NbMo2PtTe8 (niobium molybdenum platinum telluride) in P2/m, monoclinic by optB88-vdW => formation energy -0.10 eV/atom
In5GaP4Sb2 in Pmm2 by rMGGAC (remark: doubtful: the run may have ended in a false, metastable or unconverged electronic or spin state) => calculated smallest direct gap 0.927 eV
Ba3Mn2FeO9 (barium manganese iron oxide) in P3m1, trigonal, biaxial ε_∥ = +1.5%, (0001) plane by r2SCAN => volume 12.5 Å³/atom
CdIn2O6Si in R3, rhombohedral, R3 ordering, 62% unlike pairs by HSE06 => calculated band gap 3.00 eV
MnFe8Ni3 intermetallic in Pmmm, orthorhombic, in the MnFe8Pd3 lattice by PBEsol+DMFT => largest lasting moment of a d shell in the paramagnet 3.528 μB, largest instantaneous moment of a d shell 3.693 μB
Li2HgSiSe4 in I-42m by MACE-MPA-0 (machine-learned potential) => volume 24.7 Å³/atom
RuAg6Pd2 intermetallic in Immm, orthorhombic by GAM (remark: doubtful) => magnetic moment 0.26 μB/atom
Ti8CdCu3 intermetallic in C2/m, monoclinic by r2SCAN => density of states within about 0.4 eV of the Fermi level 0.792 states/eV per atom
Zr4HfAlN6 (zirconium hafnium aluminum nitride) in C2/m, monoclinic, biaxial ε_∥ = +1%, (001) plane by LDA => density of states within about 0.4 eV of the Fermi level 0.280 states/eV per atom
LaCoAs in I41md by r2SCAN (remark: doubtful: a missing or small moment may come from starting with too little spin, or none) => bulk modulus 107 GPa
Ta8Ru3Cd intermetallic in P4/mmm, tetragonal by PBEsol => density of states within about 0.4 eV of the Fermi level 0.826 states/eV per atom, shear modulus (Hill average) 40.33 GPa, Young's modulus (Hill average) 114.0 GPa, elastic constant C11 262.4 GPa, elastic constant C12 254.7 GPa, elastic constant C13 182.0 GPa
BaCaCd2Bi4 intermetallic in Imma, orthorhombic by PBEsol => lattice constant a 6.591 Å, lattice constant b 6.599 Å, density 8.545 g/cm³, mean distance to the nearest neighbour 3.170 Å